{"compound": "TaWS2Se2", "system": "nanosheet, biaxial strain ε∥ = +1.5%", "method": "GGA-PBEsol", "electronic density of states near the Fermi level (within about 0.2 eV) [states/eV per atom]": 0.452, "total energy per atom referenced to zero strain [meV atom⁻¹]": 6.316, "avg. in-plane σ2D (tension > 0) [N/m]": 2.222}